compound & space group & case & method & remark & result \\
\hline
NiHfGe & F-43m & - & r2SCANh & - & net magnetization 0.00 μB/atom \\
In$_7$Sc$_2$K$_7$O$_{16}$ & R3m & - & r²SCAN & - & incompressibility 85 GPa \\
CdLi$_2$SiTe$_4$ & C2/m & (110) slab & r2SCAN+rVV10 & perhaps lowered by a distortion & E$_{surf}$ 0.27 J m-2 \\
Mo17ReS36 & P-6m2 & - & HSE06+D3 & - & computed band gap 0.00 eV \\
Ta4Co2C & Fd-3m & - & r²SCAN & - & net magnetization 0.47 μB/atom \\
Li$_3$Ga$_2$O$_6$B & Cmc2$_1$ & (010) slab & r2SCAN+rVV10 & - & E$_{surf}$ 0.75 J m-2 \\
SnNi$_2$Hf$_2$ & P4$_2$/mnm & - & PBEsol & - & volume 16.3 Å3/atom \\
BaSrPt & F-43m & - & r2SCAN+rVV10 & - & formation energy -0.64 eV/atom \\